DFT results

We ran r2SCAN on Sc3GeN in Pm-3m and found that its heat of formation is -1.3 eV/atom.

When Sn2As2Te5 in P-3m1, no. 164 is calculated with r²SCAN+rVV10, the heat of formation is -0.1 eV/atom.

We ran r2SCAN on Al2Cu3Sc in P63/mmc, no. 194 and found that its heat of formation is -0.4 eV/atom.

We ran r2SCAN on NpY2Na3S6 in C2/m, no. 12 and found that its heat of formation is -2.1 eV/atom.

Experimentally, PdF2 (phase not stated) has a formation enthalpy of -112 kcal/mol (298 K). When PdF2 in Pbca is calculated with r2SCAN, the heat of formation is -1.4 eV/atom.

We ran r2SCAN on Sn2NiBa in Cmcm, no. 63 and found that its heat of formation is -0.5 eV/atom.

When Au2RhMn in P4/mmm, no. 123 is calculated with r2SCAN, the heat of formation is -0.2 eV/atom.

We ran r2SCAN on Co3FeZr2 in R-3m, no. 166 and found that its heat of formation is -0.2 eV/atom.

We ran r2SCAN on Al2CuNi3 in Cmmm, no. 65 and found that its heat of formation is -0.4 eV/atom.

We ran r²SCAN+U on In8Ni2BaO15 in Cmc21, no. 36 and found that its heat of formation is -1.9 eV/atom.

When PdCaGe in Imm2, no. 44 is calculated with r2SCAN, the heat of formation is -0.8 eV/atom.

When Tl2AgF8 in C2/m is calculated with r2SCAN, the heat of formation is -1.8 eV/atom.

We ran r2SCAN on Cs3HSe2O8 in C2/c and found that its heat of formation is -1.4 eV/atom.

We ran r2SCAN on CuSb3P6O24 in R3, no. 146 and found that its heat of formation is -1.9 eV/atom.

When PuInMgCl6 in P-31c, no. 163 is calculated with r²SCAN+rVV10, the heat of formation is -2.0 eV/atom.

We ran r²SCAN+U on IrTiCrO6 in P42nm, no. 102 and found that its heat of formation is -2.1 eV/atom.

When Ga3Pd2Sc3 in P-62m, no. 189 is calculated with r2SCAN, the heat of formation is -0.8 eV/atom.

We ran r2SCAN on Sn2Sc6Sb in P-62m, no. 189 and found that its heat of formation is -0.7 eV/atom.

In experiments on Al2O3 (α, R-3c), the formation enthalpy is -1675.7 kJ/mol. We ran r2SCAN on Al2O3 in C2/c, no. 15 and found that its heat of formation is -3.3 eV/atom.

When Cu2PbBaF8 in I422, no. 97 is calculated with r²SCAN+U, the heat of formation is -2.6 eV/atom.

When Ta5AlGe2 in I4/mcm is calculated with r2SCAN, the heat of formation is -0.4 eV/atom.

When Cu2Ca2AsP in P-6m2, no. 187 is calculated with r2SCAN, the heat of formation is -1.0 eV/atom.

We ran r2SCAN on Li4Sn3Se8 in R-3m and found that its heat of formation is -0.8 eV/atom.

We ran r2SCAN on Cu2AuSn4 in R-3m and found that its heat of formation is 0.0 eV/atom.

We ran r2SCAN on Ni2V4C in Fd-3m, no. 227 and found that its heat of formation is -0.4 eV/atom.

When AlZr4Ge in I422, no. 97 is calculated with r2SCAN, the heat of formation is -0.6 eV/atom.

We ran r2SCAN on Pb2C2O4Cl2 in C2/m, no. 12 and found that its heat of formation is -1.3 eV/atom.

We ran r2SCAN on Ag3Mg7 in C2/m, no. 12 and found that its heat of formation is -0.1 eV/atom.

When Li2AgBiF6 in R3 is calculated with r2SCAN, the heat of formation is -2.5 eV/atom.

We ran r2SCAN on AlYb2Ge3 in Pnma, no. 62 and found that its heat of formation is -0.6 eV/atom.

We ran r2SCAN on Al4Cu15Si in P4/mmm, no. 123 and found that its heat of formation is -0.2 eV/atom.

When Ba6RuAu in R-3 is calculated with r2SCAN, the heat of formation is -0.1 eV/atom.